Simulation summary

Ni3SnO5 (No. 8) | r2SCAN+U+rVV10 | magnetic moment 0.00 μ_B/atom
Zr2Fe3Si (P63/mmc) | PBEsol (remark: the magnetic order is undecided) | highest magnetic moment on any atom 1.52 μB | μ_0M_s 0.54 T | magnitude of the spin polarization at the Fermi level 10 % | energy of the lowest non-ferromagnetic order relative to the ferromagnetic state 4 meV per magnetic atom
Fe3Co4 (I4/mmm), (105) surface | r2SCAN | workfunction 4.57 eV
InGeSb (No. 31) | r2SCAN with spin-orbit coupling | energy gap at the r²SCAN level with spin–orbit interaction 0.06 eV
InGaSnO5 (1 0 -1) surface (No. 10) | r2SCAN | γ_surf 0.98 J m-2
Co2Sn13 (No. 2) | r2SCAN | formation enthalpy 0.13 eV/atom
BaCrO3 (No. 127) | HSE06 | calculated band-gap energy 1.99 eV
LiTiVO4 (Cmcm) | r2SCAN | highest magnetic moment on any atom 1.47 μB | μ_0M_s 0.00 T | energy of the lowest non-ferromagnetic order relative to the ferromagnetic state -40 meV per magnetic atom
TiPtCu (No. 107) | r2SCAN | atomic volume 14.4 Å3/atom
LiAgVO4 (No. 74) | r2SCAN | formation enthalpy -1.80 eV/atom
hexagonal Pd2Ge, species: S, start: crystal | PBEsol | energy released in the reaction with solid sulfur 0.36 eV per S atom | first-step mass gain due to S uptake 22.5 %
MgBe6C2N2 (No. 166) | r2SCAN | formation enthalpy -0.70 eV/atom
Fr4SnTe4 (P-421c) | HSE06 | calculated direct gap E_g^dir 2.32 eV
La4NiHfTiN7 (P42mc) | PBEsol | ρ_calc 7.25 g/cm^3 | signed distance to the hull of all other phases (positive above) 49 meV atom⁻¹ | density of states at the Fermi energy 0.21 per eV per atom
Cs12P4O3Se5S8 (No. 1) | r2SCAN | ρ_calc 3.73 g/cm^3 | signed distance to the hull of all other phases (positive above) 26 meV atom⁻¹ | E_coh 3.45 eV/atom
VAu5BeSb3 (No. 25) | r2SCAN+rVV10 | formation enthalpy -0.05 eV/atom
MnAuSi2 (No. 38) | r2SCAN | formation enthalpy 0.04 eV/atom
LiPbNdIrO6 (No. 4) | HSE06 (remark: 4f levels left out) | calculated direct gap E_g^dir 1.40 eV
NiAlAsSe (No. 166) | r2SCAN+rVV10 | ρ_calc 5.33 g/cm^3 | signed distance to the hull of all other phases (positive above) 51 meV atom⁻¹ | E_coh 4.21 eV/atom | density of states at the Fermi energy 0.30 per eV per atom
PZT 75/25 (Pb4Zr3TiO12) (No. 107) | r2SCAN | formation enthalpy -2.65 eV/atom
Sc2AlN3 (Imm2) | r2SCAN | ρ_calc 3.95 g/cm^3 | signed distance to the hull of all other phases (positive above) 45 meV atom⁻¹ | E_coh 6.29 eV/atom
Cu6Co2Al5Se12 (P-4m2) | PBEsol (remark: the magnetic order is undecided) | highest magnetic moment on any atom 0.79 μB | μ_0M_s 0.04 T | magnitude of the spin polarization at the Fermi level 49 % | energy of the lowest non-ferromagnetic order relative to the ferromagnetic state 0.0 meV per magnetic atom
LiFeGa2 (Fm-3m) | r2SCAN | ρ_calc 6.27 g/cm^3 | signed distance to the hull of all other phases (positive above) 119 meV atom⁻¹ | E_coh 3.13 eV/atom | density of states at the Fermi energy 0.38 per eV per atom
CuCF6 (No. 4) | r2SCAN+rVV10 | ρ_calc 3.23 g/cm^3 | signed distance to the hull of all other phases (positive above) 45 meV atom⁻¹ | E_coh 4.07 eV/atom